{"compound": "beta-Ga₂O₃", "system": "Ga-site Sc, octahedral Ga site, neutral, 1e20 defects/cm³", "method": "PBEsol (partly with r2SCAN force constants) + T-matrix and Boltzmann transport", "remark": "the same calculation in r2SCAN missed its lab check; the longest shear waves are probably too slow", "mean phonon-defect scattering rate (1 THz) [ns⁻¹]": 0.061}